Simulation summary

crystal  space group  case  functional  result
Ge1 O8 Si2 Zr1  P2/m  biaxially strained by +2% in the (100) plane  DFT (r2SCAN)  conduction-band effective mass 0.67 m_e
In1 Ir4 Zr1  F-43m  -  PET-OMat-S (machine-learned potential)  ΔH_f -0.33 eV/atom
Co2 Mo1  Fd-3m  in the NbCo₂ lattice  WC  density of states N(E) averaged over approximately E_F ± 0.2 eV 1.686 states/eV per atom; DOS spin polarization near E_F -27.17 %; maximum local spin moment 0.736 Bohr magnetons
Bi1 Li2 Nb1 O6  R3  +2% (0001) biaxial strain, out-of-plane dimension fixed  CHGNet 0.3.0 (machine-learned potential)  energy relative to the unstrained structure 3.516 meV per atom; mean in-plane stress σ_∥ (positive = tensile) 1.971 GPa
Al1 In1 O3  P6₃/mmc  -  DFT (PBEsol)  VRH shear modulus G 91.21 GPa; E_Hill 237.0 GPa; C11 298.4 GPa; C12 151.6 GPa; C13 138.6 GPa
BaPtZnGa  R3m  -  DFT (r2SCAN)  density of states N(E) averaged over approximately E_F ± 0.2 eV 0.444 states/eV per atom; average Fermi velocity 5.956 10⁵ m/s
ordered Ga₀.₅Al₀.₅N  P4/mmm  biaxially strained by -1.6% in the (001) plane  DFT (PBEsol)  perpendicular strain ε_⊥ along the (001) normal 1.470 %
ordered GaP₀.₂₅As₀.₅Sb₀.₂₅  I-42m  -  DFT (PBEsol)  ΔH_f -0.27 eV/atom